Simulation summary

Fe₂Co₃Ge in P-3m1, substitutional nickel on the iron site (site 2 of 3), 1 out of 12 / GGA-PBEsol / mean density of states in a window of roughly ±0.4 eV centred on EF: 0.890 states/eV per atom / spin polarization near EF: -53.04 % / net spin magnetic moment per cell: 53.21 μ_B / max. atomic spin moment ms: 2.787 μ_B
TiNiSnS₃, substitutional bismuth on the tin site in a sheet, 1 out of 6 / r2SCAN meta-GGA / cell length a: 3.524 Å / lattice parameter b: 9.597 Å / thickness between the outermost atoms: 6.434 Å / average distance from the dopant site to its 3 nearest neighbors: 2.918 Å / per-atom area change ΔA/A0: 0.377 %
AgCu₂MnSe₄ in I-42m / SevenNet-0 (machine-learned potential) / ΔHf: -0.21 eV/atom
Tl2TeCl4IBr in I4 / r2SCAN meta-GGA / hole effective mass (harmonic mean over directions): 1.465 m₀ / enthalpy of mixing ΔH_mix from the I4/m end members Tl₂TeCl₄I₂ and Tl₂TeCl₄Br₂: 3.735 meV atom⁻¹
Zr₃Fe₂Au, (101)-cut slab, thickness: approx. 9 Å, indexing: ordered cell, substitution: Ru for outermost Fe / HSE06 hybrid DFT / calculated Eg: 0.00 eV
Co2Cu5 in C2/m, (100) surface, 12.3 Å film / HSE06 hybrid DFT (remark: doubtful: the cells may be in different spin or electronic states, so their differences needn't come from the stated change) / net spin moment: 0.57 μB per atom
BaMnFeP₂ in I-4m2 / GGA-PBEsol / mean density of states in a window of roughly ±0.4 eV centred on EF: 0.861 states/eV per atom / spin polarization near EF: -31.76 % / max. atomic spin moment ms: 0.781 μ_B
Hf₆Ta₄AlGaC₄ in Cm / MACE-MPA-0 (machine-learned potential) / ΔHf: -0.53 eV/atom
Fr₂TlAlF₆ in Fm-3m / HSE06 hybrid DFT / calculated largest gap near EF: 6.736 eV / calculated electronic gap between occupied and empty levels: 6.736 eV
InGaAl₃Sb₅ in Imm2 / r2SCAN+SOC / me*: 0.10 m₀
MoPt₂ in Cmcm, neutral interstitial oxygen, Pt-rich environment, 36 atoms per supercell / r2SCAN+rVV10 / defect formation energy: 1.32 eV
beta-yttrium disilicate in C2/m, substitutional niobium on the silicon site, 1 out of 6 / TM / net spin magnetic moment per cell: 1.001 μ_B / max. atomic spin moment ms: 0.655 μ_B